* zincblende BN, Ti substitutional on B (Ti_B), charge -1, spin 1, about Td symmetry, nucleus: B with 4 N at 1.53 to 1.57 Å, 5.13 Å from the atom with the most spin, mean of 12 alike: r2SCAN on HSE06 geometries ¹¹B quadrupolar coupling constant CQ -0.25 MHz, site spin magnetisation (Voronoi-cell integration) 0.002 electrons